First-principles data

r²SCAN+rVV10 gives the Wulff shape of zinc blende (F-43m) ZnO (with water at a chemical potential of -1.5 eV from a free molecule's energy at 0 K, built from the faces (110)) (remark: not checked against measurements) a (110) surface area fraction of 100 %.